Formula, Space group, Method, Formation energy referenced to the F-43m phases of GaN and AlN [meV per atom]
ordered Al0.75Ga0.25N, P-43m, DFT-LDA, 0.560